Calculated properties

Crystal & Method & Remark & Result \\
\hline
fcc Au(100) grown on orthorhombic KO(010) & r2SCAN+rVV10 & this method failed a lab check: work of separation & work of separation 0.601 J/m² \\
orthorhombic MgGeN₂(010) grown on c-BN(110) & r2SCAN+rVV10 & - & work of separation 1.01 J/m²; shortest distance across 1.42 Å; interface dipole -1.82 eV \\
cubic PbSe(100) grown on orthorhombic In₄Te₃(010) & r2SCAN+rVV10 & - & work of separation 0.281 J/m²; shortest distance across 3.24 Å; interface dipole -0.356 eV \\
Pnma CaTiO3(010) on Pna21 ZnGeN2(010) & r2SCAN+rVV10 & - & work of separation 2.41 J/m²; shortest distance across 1.88 Å; interface dipole -0.203 eV \\
tetragonal FePt(001) grown on cubic NaBr(100) & r2SCAN+rVV10 & this method failed a lab check: work of separation & work of separation 0.569 J/m² \\
Fm-3m PbSe(100) on Fm-3m LaN(100) & r2SCAN+rVV10 & - & work of separation 0.697 J/m²; shortest distance across 2.65 Å; interface dipole 1.26 eV \\
fcc Au(100) grown on cubic LaS(100) & r2SCAN+rVV10 & - & work of separation 2.19 J/m²; shortest distance across 3.22 Å; contact potential 3.19 eV \\
fcc Cu(111) grown on rhombohedral ScAlCO(101̄1) & r2SCAN+rVV10 & this method failed a lab check: work of separation & work of separation 2.24 J/m² \\
PbFCl-type BaHCl(001) grown on cubic AlAs(110) & r2SCAN+rVV10 & - & work of separation 0.300 J/m²; shortest distance across 2.35 Å; interface dipole -0.894 eV \\
I41/amd MoB(001) on Fm-3m MgO(100) & r2SCAN+rVV10 & this method failed a lab check: work of separation & work of separation 0.678 J/m² \\
hexagonal GaN(101̄0) grown on ilmenite-type CaSnO₃(011̄2) & r2SCAN+rVV10 & - & work of separation 1.49 J/m²; shortest distance across 1.85 Å; interface dipole 1.45 eV \\
orthorhombic SrHfO₃(010) grown on rock-salt LiF(100) & r2SCAN+rVV10 & - & work of separation 1.21 J/m²; shortest distance across 2.01 Å; interface dipole 0.721 eV \\
cubic GaAs(110) grown on tetragonal ZnGeAs₂(110) & r2SCAN+rVV10 & - & work of separation 1.68 J/m²; shortest distance across 2.41 Å; interface dipole -0.0806 eV \\
rutile RuO₂(100) grown on rock-salt CdO(100) & r2SCAN+rVV10 & this method failed a lab check: work of separation & work of separation 0.760 J/m² \\
orthorhombic Zn₂SnO₄(001) [spinel (100)] grown on cubic LaP(100) & r2SCAN+rVV10 & - & work of separation 1.71 J/m²; shortest distance across 2.27 Å; interface dipole 0.0719 eV \\
cubic AlP(110) grown on cubic Dy₂O₃(110) & r2SCAN+rVV10 & - & work of separation 2.12 J/m²; shortest distance across 1.79 Å; interface dipole 3.19 eV \\
Nb₂O₅(100) with a Fe(110) overlayer & r2SCAN+rVV10 & this method failed a lab check: a work of adhesion's change between two substrates & work of separation 1.93 J/m²; work of adhesion (at most twice the metal's surface energy) 1.93 J/m²; contact angle 109 degrees \\
fcc Pt(100) grown on cubic Yb(100) & r2SCAN+rVV10 & - & work of separation 4.34 J/m²; shortest distance across 2.83 Å \\
orthorhombic Ag₃Sn(100) grown on hexagonal AlN(0001)B, lattice match 3 & r2SCAN+rVV10 & this method failed a lab check: work of separation & work of separation 2.31 J/m² \\
Fm-3m TaC(100) on P63/mmc Hf(0001) & r2SCAN+rVV10 & - & work of separation 3.68 J/m²; shortest distance across 2.25 Å; contact potential -0.971 eV \\
Ir(001) on ZrSiO4(101) (zircon structure) & r2SCAN+rVV10 & this method failed a lab check: a work of adhesion's change between two substrates & work of separation 1.83 J/m²; work of adhesion (at most twice the metal's surface energy) 1.83 J/m²; contact angle 119 degrees \\
hexagonal Mg(0001) grown on rhombohedral Ni₃C(101̄4) & r2SCAN+rVV10 & - & work of separation 2.98 J/m²; shortest distance across 2.42 Å; contact potential -0.515 eV \\
cubic InAs(110) grown on orthorhombic MoO₃(100), lattice match 2 & r2SCAN+rVV10 & - & work of separation 0.280 J/m²; shortest distance across 1.80 Å; interface dipole -2.30 eV \\
cubic BaO(100) grown on tetragonal Sm₂O₂Te(102) & r2SCAN+rVV10 & - & work of separation 0.922 J/m²; shortest distance across 2.33 Å; interface dipole -1.52 eV \\
rhombohedral NaBiO₃(0001) grown on hexagonal MoS₂(0001) & r2SCAN+rVV10 & - & work of separation 0.327 J/m²; shortest distance across 2.99 Å; interface dipole -0.693 eV \\
hexagonal Co(0001) grown on hexagonal LaGa₂(0001) & r2SCAN+rVV10 & - & work of separation 3.42 J/m²; shortest distance across 2.52 Å; contact potential 0.743 eV \\
cubic K₂SiF₆(111) grown on cubic CdF₂(111) & r2SCAN+rVV10 & - & work of separation 0.288 J/m²; shortest distance across 2.60 Å; interface dipole -0.982 eV \\
fluorite CaF₂(110) grown on rhombohedral CdCN₂(112̄0) & r2SCAN+rVV10 & - & work of separation 0.539 J/m²; shortest distance across 2.32 Å; interface dipole -0.910 eV \\
Fm-3m NaCl(110) on P21 Te2O5(001), fit 2 & r2SCAN+rVV10 & - & work of separation 0.451 J/m²; shortest distance across 2.26 Å; interface dipole 0.134 eV \\
fcc Pt(111) grown on hexagonal V₂AlC(0001), lattice match 2 & r2SCAN+rVV10 & - & work of separation 6.03 J/m²; shortest distance across 2.35 Å; contact potential 0.958 eV \\
Nb(110) on ZrO2(110) (polar orthorhombic hafnia structure) & r2SCAN+rVV10 & this method failed a lab check: a work of adhesion's change between two substrates & work of separation 2.13 J/m²; work of adhesion (at most twice the metal's surface energy) 2.13 J/m²; contact angle 98.2 degrees \\
rock-salt MgO(100) grown on tetragonal Ba₂PbO₄(112), lattice match 2 & r2SCAN+rVV10 & - & work of separation 0.719 J/m²; shortest distance across 2.06 Å; interface dipole 0.965 eV \\